{"formula": "SnGe2S5Te", "sg": "P1", "xc": "SOGGA", "remark": "doubtful: the gap is so narrow that the bands may be inverted", "hole mass (harmonic mean over directions) [m_e]": 0.800}
{"formula": "BaTaN3", "sg": "Cmcm", "xc": "HSE12s", "calculated band gap [eV]": 0.97}